Crystal; System; Functional; Remark; Result
V_N defect in the interface region of Si₂N₂O on Si(001); 0.4 Å into the amorphous Si2N2O from interface 1, at a site bonded to 3 Si; HISS; "one site in one model; one charge is only metastable; the same calculation in HSE06 missed its lab check"; "energy of the +1/0 charge transition level above the valence-band maximum of silicon 1.72 eV; energy of the +1/-1 charge transition level above the valence-band maximum of silicon 1.52 eV"
near-interface Si vacancy in HfO₂/Si(001); 8.5 Å into the Si from interface 2, the lower (001) face of Si against HfO2, at a site bonded to 4 Si; TASK; "one site in one model; the same calculation in HSE06 missed its lab check"; energy of the 0/-1 charge transition level above the valence-band maximum of silicon 0.66 eV
a Si vacancy near the interface of Si3N4 on Si(111); 7.0 Å into the Si from interface 1, at a site bonded to 4 Si; HSE06; "one site in one model; one charge is only metastable; a nearby site is lower; a lower state of another sort isn't counted; not converged with the cell's size; this method missed its lab check"; "energy of the -1/-2 charge transition level above the valence-band maximum of silicon 1.18 eV; Ec − E(-1/-2), Si -0.05 eV; trap energy ET − EV for the -1/-2 transition, with respect to the a-Si₃N₄ valence band 2.62 eV; separation between the amorphous Si₃N₄ conduction-band edge and the -1/-2 trap level, EC − Et 1.82 eV"
near-interface C interstitial in Si₄O₅N₂/Si(001); 0.7 Å into the Si from interface 2, bonded to 1 H + 3 Si at charge +2, bonded to 3 Si at charge -2; HSE06; "one site in one model; the defect moves or rebonds away from this site; this method missed its lab check"; "energy of the +2/+1 charge transition level above the valence-band maximum of silicon 0.16 eV; Ec − E(+2/+1), Si 0.97 eV; trap energy ET − EV for the +2/+1 transition, with respect to the a-Si₄O₅N₂ valence band 2.37 eV; separation between the amorphous Si₄O₅N₂ conduction-band edge and the +2/+1 trap level, EC − Et 3.64 eV; energy of the +1/0 charge transition level above the valence-band maximum of silicon 0.30 eV; Ec − E(+1/0), Si 0.83 eV"
interstitial Si near the interface of SiO2 on Si(001) (model 3); 0.2 Å into the amorphous SiO2 from interface 1, bonded to 2 O + 2 Si at charge +2, bonded to 1 O + 2 Si at charge 0; HSE06; "one site in one model; one charge is only metastable; the defect moves or rebonds away from this site; its depth differs with its charge; this method missed its lab check"; "energy of the +2/+1 charge transition level above the valence-band maximum of silicon -0.53 eV; Ec − E(+2/+1), Si 1.66 eV; trap energy ET − EV for the +2/+1 transition, with respect to the a-SiO₂ valence band 2.91 eV; separation between the amorphous SiO₂ conduction-band edge and the +2/+1 trap level, EC − Et 4.56 eV"
interstitial B near the interface of HfO2/SiO2 on Si(001) (model 2); 0.0 Å into the amorphous SiO2 from interface 3, the second interface of SiO2 with HfO2, bonded to 2 O at charge +3, bonded to 2 Hf + 1 O at charge -1; HSE06; "one site in one model; one charge is only metastable; a lower electronic state wasn't relaxed; includes a wider rearrangement of the stack; the defect moves or rebonds away from this site; a little of the charge lies in the stack's own bands; not converged with the cell's size; has a partly filled orbital; its depth differs with its charge; this method missed its lab check"; "energy of the +1/-1 charge transition level above the valence-band maximum of silicon 2.47 eV; Ec − E(+1/-1), Si -1.34 eV; trap energy ET − EV for the +1/-1 transition, with respect to the a-HfO₂ valence band 5.22 eV; separation between the amorphous HfO₂ conduction-band edge and the +1/-1 trap level, EC − Et 0.34 eV; trap energy ET − EV for the +1/-1 transition, with respect to the a-SiO₂ valence band 6.05 eV; separation between the amorphous SiO₂ conduction-band edge and the +1/-1 trap level, EC − Et 1.42 eV"
interstitial H near the interfaces of the ZrO₂/SiO₂ stack on Si(001); 1.0 Å into the amorphous ZrO2 from interface 3, the second interface of SiO2 with ZrO2, bonded to 1 O at charge +1, bonded to 2 Zr at charge -1; HISS; "one site in one model; one charge is only metastable; the H stays a proton, with its electrons on the stack's own atoms; the same calculation in HSE06 missed its lab check"; energy of the +1/0 charge transition level above the valence-band maximum of silicon 2.00 eV
a Si vacancy near the interface of Al2O3 on Si(001); 4.6 Å into the Si from interface 2, the lower (001) face of Si against Al2O3, at a site bonded to 4 Si; HISS; "one site in one model; one charge is only metastable; the same calculation in HSE06 missed its lab check"; energy of the +2/+1 charge transition level above the valence-band maximum of silicon -0.18 eV